DFT results

LDA on r2SCAN+rVV10 geometries predicts that a substrate-free Hf0.5Zr0.5O2 film with a thickness of 8 cation layers, cut parallel to the (101) plane of the polar Pca21 crystal (polarization along c, alternating Hf and Zr planes, 1 O replaced by NH per 37 Å² cell on each surface) (remark: not checked against measurements) has an E(parent bulk) − E(monoclinic P21/c bulk) of 43.3 meV per cation. PBEsol on r2SCAN+rVV10 geometries gives an unsupported (110) nanosheet comprising 3 cationic layers of t-ZrO2 (P42/nmc) (3.6 x 3.6 x 5.2 Å reference cell for hkl, uncovered surfaces) (remark: not checked against measurements) an E(parent bulk) − E(monoclinic P21/c bulk) of 78.7 meV per cation. LDA on r2SCAN+rVV10 geometries predicts that a substrate-free HfO2 film with a thickness of 6 cation layers, cut parallel to the (001) plane of the polar Pca21 crystal (c as the polar axis, each termination takes up 1 H2O per cell of area 26 Å², terminations named for their as-cleaved polarity) (remark: not checked against measurements) has an E(parent bulk) − E(monoclinic P21/c bulk) of 48.6 meV per cation.